r²SCAN gives monoclinic Mn$_{2}$VLa [P2$_{1}$/c] a heat of formation of -0.1 eV/atom.